Crystal & Symmetry & Method & Cell volume per atom [Å³/atom] \\
\hline
NaAgCdSe$_2$ & P3m1 & PBEsol & 23 \\
NiCu$_3$ & R$\bar{3}$m & WC & 11 \\
Co$_4$Pt$_3$Ni & Immm & EAM (force field) & 12 \\
Zr$_2$ZnAl & I4/mmm & r2SCAN & 19 \\